Computed values

compound; symmetry; functional; result
La3Ni2O6; I4/mmm; r2SCAN meta-GGA; "density 6.90 g/cm³; energy above competing phases 53 meV/atom; cohesive energy 6.25 eV/atom; states at Fermi level 0.17 per eV per atom"
Cs2PtIrO6; P-3m1; r2SCAN meta-GGA; net magnetic moment 0.0 μB/atom